Simulation summary

| compound | system | theory | remark | ¹⁷O C_Q [MHz] | quadrupolar asymmetry parameter η<sub>Q</sub> |
|---|---|---|---|---|---|
| amorphous InGaZnO4 (cooled at 270 K/ps) | O atom (bonded to 2 In and 2 Zn; 3.56 Å from the defect) at interstitial H (charge -1; as a hydroxyl; nearest metals Ga at 2.5 Å, In at 2.7 Å, Zn at 3.0 Å, In at 3.4 Å and In at 3.5 Å) | DFT (r2SCAN) | such values missed their lab check; a learned potential made the glass; it may ionize in a larger cell; metals trap two of the electrons, and in HSE06 such forms are almost never as stable as charge +1 | 2.11 | 0.70 |